{"formula": "Cl on O's site in amorphous InGaZnO4 of low density (5.53 g/cm³)", "case": "at an O site originally bonded to Ga at 1.81 Å, Ga at 1.90 Å, In at 2.14 Å", "xc": "r²SCAN", "remark": "a learned potential made the glass; not checked against measurements; one site in one model", "ΔE_rxn of O vacancy filling (½Cl₂ reference, charge 0 → +1, E_F = E_C, negative when favored) [eV]": -2.21, "ΔE_rxn of O vacancy filling (½Cl₂ reference, charge +2 → +1, E_F = E_C, negative when favored) [eV]": -1.51}